Calculated properties

r2SCAN predicts that the Ag_Si substitutional defect at the (110) twin boundary in MnP-type NiSi (substitutional at a Si site 1.0 Å from the GB plane, one solute per 0.68 nm²) (remark: not checked against measurements) has a segregation energy from a substitutional site in bulk NiSi (negative if bound) of 0.15 eV.
HSE06 ΔSCF on r2SCAN geometries gives an In atom (with a share of the trapped electrons; neighbours O at 2.12, 2.14 and 2.19 Å; nearest metal Zn at 2.57 Å; 3.12 Å from the defect) at interstitial H (charge -1; as a hydroxyl; nearest metals Zn at 2.6 Å, In at 2.7 Å, Ga at 2.7 Å, Zn at 2.8 Å and Ga at 2.9 Å) in low-density a-InGaZnO4 model with ρ = 4.75 g·cm⁻³ (remark: not checked against measurements; a learned potential made the glass; metals trap two of the electrons, and in HSE06 such forms are almost never as stable as charge +1; includes a lasting rearrangement of the glass; without the cell's charged background, about 0.2 eV higher per unit of positive charge) a core-level In 3d binding-energy shift (relative to its element's mean in the defect-free film) of -0.36 eV.
r2SCAN+rVV10 gives SiH2Br2 adsorbate on a hydroxylated α-Al2O3(0001) surface with a bridging OH coverage of 15.3 per nm² (molecular adsorption, coverage 0.73 nm⁻²) a deformation energy of the surface of 1.14 eV, a deformation energy of the adsorbate of 2.69 eV, an interaction energy of the deformed adsorbate and surface of -4.53 eV, a nonlocal dispersion term of the adsorption energy of -0.36 eV, a zero-point energy change on adsorption of 0.06 eV and a highest harmonic wavenumber of the adsorbate of 2274 cm-1.
a mean-field microkinetic model on RPBE//rev-vdW-DF2 (worse than guessing on published processes) gives thermal ALD of RuAl on Al-terminated RuAl(100) from Ru(C6H6)(chd), then Al(C2H5)3 (doses: 10 Pa for 2 s then 100 Pa for 10 s, with 5 s purges, chd: 1,3-cyclohexadiene) (remark: this model missed its lab check; growth from the precursor alone may be false; the model has no sink for the precursor's carbon, so any that stays limits growth; no growth of RuAl; that may be false, as this functional puts deposition too far uphill) a net Al growth per cycle (100 °C) of 0.00 atoms/nm², a net Ru growth per cycle (100 °C) of 0.00 atoms/nm², a net Al growth per cycle (200 °C) of 0.00 atoms/nm², a net Ru growth per cycle (200 °C) of 0.00 atoms/nm², a net Al growth per cycle (300 °C) of 0.00 atoms/nm² and a net Ru growth per cycle (300 °C) of 0.00 atoms/nm².
harmonic transition-state theory on rev-vdW-DF2 predicts that the dissociation of adsorbed SiIN(CH3)2 into adsorbed N(CH3)2 and SiI on the Si-terminated (112) surface of tetragonal WSi2 (remark: this method missed its lab check on barriers) has a log10 of the forward rate constant in s⁻¹ (200 °C) of 12.4, a log10 of the forward rate constant in s⁻¹ (300 °C) of 12.5, a log10 of the forward rate constant in s⁻¹ (400 °C) of 12.6 and a log10 of the backward rate constant in s⁻¹ (300 °C, per site at unit coverages) of 10.5.
ωB97X-D3(BJ) predicts that gaseous SnMe3(CF3)⁺ (doublet, cation of: trimethyl(trifluoromethyl)tin) has a Hirshfeld charge on the Sn atom of 0.67 e, a Hirshfeld charge on each methyl ligand of 0.02 e, a Hirshfeld charge on the trifluoromethyl ligand of 0.26 e, a Hirshfeld spin population on the Sn atom of 0.13, a Hirshfeld spin population on each methyl ligand of 0.02 and a Hirshfeld spin population on the trifluoromethyl ligand of 0.81.
r2SCAN predicts that a Zn atom (neighbours O at 1.90, 1.93 and 1.93 Å; H at 1.71 Å; nearest metal In at 2.95 Å; 1.71 Å from the defect) at an O vacancy holding one H (charge -1; as H on metal; the missing O was bonded to 2 In and 2 Zn; nearest metals Zn at 1.9 Å, In at 2.1 Å, In at 2.1 Å, Zn at 2.5 Å and In at 3.2 Å) in amorphous In-Ga-Zn oxide (In:Ga:Zn = 5:1:6) (remark: such values missed their lab check; a learned potential made the glass; it may ionize in a larger cell; metals trap two of the electrons, and in HSE06 such forms are almost never as stable as charge +1) has a quadrupole coupling C_Q of ⁶⁷Zn of 19.5 MHz and a field-gradient asymmetry η of 0.70.
r2SCAN + Boltzmann transport with a constant mean free path gives β′-ZnCu (structure optimized with r2SCAN) (remark: this method missed its lab check) an apparent carrier density from the size of the mean Hall coefficient at 295 K of 13.9 ×10²² cm⁻³ and a Hall mobility at 295 K per nm of mean free path of 0.628 cm²/(V s).
r2SCAN predicts that oxygen vacancy (V_O) close to the interface between amorphous Al2O3 and amorphous InGaZn4O7 (0.7 Å into the amorphous Al2O3 from interface 1, total charge +2, reaction: H in the O vacancy + H on a nearby anion → the vacancy + H2) (remark: one path at one site in one model; the reactants have a lower arrangement; not checked against measurements) has a forward barrier of 0.02 eV and a reaction energy (final less initial state) of -0.62 eV.
PBEsol predicts that randomly placed Ir vacancies in IrSi (space group Pnma, orthorhombic) (defect-to-lattice-site ratio 12.0:100, corresponding to 24% of the iridium positions) (remark: a cell changed shape, which a film might not allow) has a typical distance from Ir to the nearest Ir of 2.86 Å, a typical distance from Ir to the nearest Si of 2.37 Å and a typical distance from Si to the nearest Si of 2.66 Å.
ωB97M-V//PBE0-D3(BJ) predicts that the gas-phase reaction TiCp(OMe)3 + H2 → TiCpH(OMe)2 + MeOH (remark: not checked against measurements) has an activation enthalpy at 298 K (one step, from separated reactants) of 145.2 kJ/mol, a Gibbs energy of activation at 298 K and 1 bar (one step, from separated reactants) of 185 kJ/mol, a Gibbs energy of activation at 500 K and 1 bar (one step, from separated reactants) of 211 kJ/mol and a Gibbs energy of activation at 700 K and 1 bar (one step, from separated reactants) of 238 kJ/mol.
r2SCAN-D4//PBE0-D3(BJ) predicts that the gas-phase reaction Si(OMe)3(O2CH) → SiH(OMe)3 + CO2 (remark: not checked against measurements) has an activation enthalpy at 298 K (one step) of 204.7 kJ/mol.
transition-state theory on optB88-vdW//r2SCAN+rVV10 gives the reaction N-H* + Ru(tmm)(CO)3 → N-Ru(CO)3(tmm·H)* (with one of the surface's NH2 pulled off it and onto the Ru in the product's settled form, so that the unit has no bond to the surface; Ru(tmm)(CO)3 = tricarbonyl(trimethylenemethane)ruthenium) on AlN(0001) with 3/4 ML NH2 and 1/4 ML NH3 on the top-layer Al atoms (10 Pa gas pressure, 1.00 nm² cell) (remark: r2SCAN+rVV10 missed its lab check on sticking probabilities; a lower path may exist; other bonds change too; the polar slab has an unscreened field; with estimated vibrations) a log10 of the rate constant of the reaction from the adsorbed state in s⁻¹ (250 °C) of -8.8.
ωB97M(2)//PBE0-D3(BJ) predicts that the gas-phase reaction [Ta(OEt)5]2 → 2 Ta(OEt)5 (remark: not checked against measurements) has a dissociation enthalpy at 298 K of 178.8 kJ/mol.
B3LYP-D4/C-PCM predicts that the aqueous cleavage of the Ge-Cl bond of Ge(OH)3-Cl by acid hydrolysis with H3O⁺ (3 further explicit waters, etchant at 1 mol/L, associative path) (remark: this method missed its lab check; probably too high, as the hydronium must stay beside the bond) has a Gibbs energy rise at 25 °C (between the two points that set ωB97M-V's barrier) of 79.2 kJ/mol.
rev-vdW-DF2 predicts that CHOH adsorbed on the Mo(110) surface precovered with 5.3 × 10^14 Cl atoms/cm² (lateral cell area: 1.12 nm²) has a net Bader charge on the adsorbate of -0.63 e, a work function change on adsorption of 0.07 eV and a highest harmonic wavenumber of the adsorbate of 3602 cm-1.
scalar-relativistic LDA gives a neutral Cr atom interacting with a neutral In atom in vacuum (lowest potential curve found, separated-atom asymptote set to zero) (remark: not checked against measurements) an interaction energy (0.25 Å apart) of 11858.4 eV, an interaction energy (0.3 Å apart) of 7616.5 eV, an interaction energy (0.35 Å apart) of 5123.9 eV, an interaction energy (0.4 Å apart) of 3576.8 eV, an interaction energy (0.45 Å apart) of 2580.6 eV and an interaction energy (0.5 Å apart) of 1910.6 eV.
rev-vdW-DF2 predicts that the reaction Nb(cyclo[CCHCHCHCH])(Cp)* → Nb(Cp)* + cyclo[CCHCHCHCH]* on Si-terminated NbSi2(10-12) (remark: this method missed its lab check; the barrier may be far too high, as the path may not begin at the reactant's lowest pose) has an activation barrier from the adsorbed reactant of 0.73 eV.
PBE0-D3(BJ) predicts that the gas-phase reaction ReCp(CO)2(NMe3) → ReCp(CO)2 + NMe3 has a Re-N distance to the leaving ligand in the reactant of 2.239 Å, a total Wiberg-Mayer bond order to the leaving ligand of 0.39, a relaxed force constant of the bond that breaks of 149 N/m, a Bader charge on the leaving ligand in the reactant of 0.13 e and an electronic dissociation energy to unrelaxed fragments of 196 kJ/mol.
LDA predicts that wurtzite AlN with 4.17% Fe on the cation sublattice (0 GPa, Al46Fe2N48 quasirandom supercell, single configuration, one polar domain) (remark: not checked against measurements) has a piezoelectric constant e33 of 1.61 C/m², a piezoelectric constant e31 of -0.65 C/m², a piezoelectric constant e15 of -0.34 C/m² and a piezoelectric constant e31,f of a clamped film of -1.16 C/m².
RPBE on rescaled r2SCAN geometries gives a free-standing 0.42 nm thick (110) film of Al (space group Fm-3m) (3 atomic layers) (remark: not checked against measurements) an excess energy over the bulk crystal (0 K) of 0.434 eV/atom and an excess energy per nominal surface area (0 K) of 0.89 J/m².
optB88-vdW//rev-vdW-DF2 predicts that Ta(NH2)(HF) adsorbed on the N-terminated (10-11) surface of ε-TaN (remark: the same calculation in rev-vdW-DF2 missed its lab check; some starts fell apart, so it may be short-lived) has a formation energy (against Ta(s), HF(g), NH3(g) and H2(g)) of -1.31 eV.
r2SCAN+rVV10//rev-vdW-DF2 predicts that dissociation of adsorbed CH3O into CH3* and O* on Al-terminated θ-CuAl2(001) (remark: the same calculation in rev-vdW-DF2 missed its lab check) has an activation barrier from the adsorbed reactant of 1.16 eV.
transition-state theory on rev-vdW-DF2//r2SCAN+rVV10 (no better than guessing on published processes) gives the initial uptake of tetrakis(dimethylamido)hafnium after the inhibitor trimethoxy(propyl)silane (100 Pa; a layer with a one-molecule gap in each cell wherever it stays) on bare W(110) versus methylated amorphous SiO2 (a model of SiOCH), with 2.8 Si-CH3 and 1.4 OH per nm² (precursor at 10 Pa) (remark: this method missed its lab check on sticking probabilities; first steps on ideal surfaces, not a film's selectivity; one patch of a glass that a learned potential made; the slab may have a lower form; this approach missed its lab check on selectivity) a log10 of the uptake rate on W(110) over that on SiOCH (150 °C) of 0.0.
r2SCAN-D4//PBE0-D3(BJ) gives the gas-phase reaction Ru(dmap)3 + H2O → Ru(OH)(dmap)2 + Hdmap (dmap: 1-dimethylamino-2-propoxo) (remark: not checked against measurements) a reaction enthalpy at 298 K of 24.2 kJ/mol.
RPBE ΔSCF on r2SCAN+rVV10 geometries predicts that a surface Cu atom (bonded to 9 Cu, and to 2 C of the adsorbate; level with the adsorbate-free surface's top heavy atom) beside intact adsorbed hexafluorobutadiene on clean Cu(111) surface (θ = 1.14 nm⁻²) (remark: its lab check passed, but had no case like this) has a core-level Cu 2p3/2 binding energy (from the Fermi level, calibrated to one measured line) of 932.69 eV and a core-level Cu 2p3/2 binding-energy shift (relative to the substrate's own line) of -0.12 eV.
PBEsol ΔSCF on r2SCAN+rVV10 geometries predicts that an N atom (bonded to 2 C and Ti, and to Si of the surface; one of 3 alike) of intact adsorbed Ti(NMe2)4 on pristine CoSi2(111) terminated by a complete Si–Co–Si triple layer (θ = 0.91 nm⁻²) (remark: its lab check passed, but had no case like this) has a core-level N 1s binding energy (from the Fermi level, calibrated to one measured line) of 399.07 eV.
RPBE//rev-vdW-DF2 gives the reaction cyclo[CCCH(O)CHCHCH]* → CHCHCHCCCHO* on Ir(211) an activation barrier from the adsorbed reactant of 0.85 eV.
transition-state theory on r2SCAN+rVV10 predicts that the reaction GeH4(g) → GeH3* + H* (dissociative adsorption) at the two atoms of one dimer (bare Si and bare Si) on clean Si(001)-(2×1) under −1.5% biaxial strain (lateral cell area of 2.29 nm²) (remark: this method missed its lab check on barriers) has a log10 of the rate constant of crossing the barrier in s⁻¹ (from the adsorbed state, 800 °C) of 10.5 and a log10 of the rate constant of crossing the barrier in s⁻¹ (from the adsorbed state, 1000 °C) of 10.7.
PBEsol on r2SCAN+rVV10 geometries predicts that a free-standing (100) film of 6 cation layers cut from β (C2/m) Ga2O3 (indexed on a 12.2 × 3.0 × 5.8 Å cell, in-plane lattice relaxed, with areas as cut, bare) (remark: not checked against measurements) has a surface energy (mean of both faces) of 0.57 J/m², an energy relative to the bulk β (C2/m) phase of 104.4 meV per cation and a magnitude of the difference between its faces' vacuum levels of 0.00 eV.
ωB97M-V//ωB97X-D3(BJ) gives the gas-phase dissociation ZnCl2(PH3)⁺ (in loosely held pieces) → ZnCl2⁺ + PH3 (remark: not checked against measurements; DFT may falsely share the charge between the ion's pieces) a dissociation energy at 0 K of 2.55 eV.
r2SCAN predicts that a Ga atom (bonded to 4 O; 3.19 Å from the defect) at interstitial H (charge -1; as a hydroxyl; nearest metals In at 2.5 Å, Zn at 2.5 Å, In at 2.6 Å, In at 2.6 Å and Zn at 2.7 Å) in In-Ga-Zn oxide (amorphous, 2:1:1 metal atomic ratio) (remark: not checked against measurements; a learned potential made the glass; metals trap two of the electrons, and in HSE06 such forms are almost never as stable as charge +1; without the cell's charged background, about 0.2 eV higher per unit of positive charge; with the core hole its sign may differ) has an initial-state Ga 1s binding-energy shift (relative to its element's mean in the defect-free film) of -0.07 eV and an initial-state Ga 1s binding-energy shift (relative to the same atom without the defect) of -0.19 eV.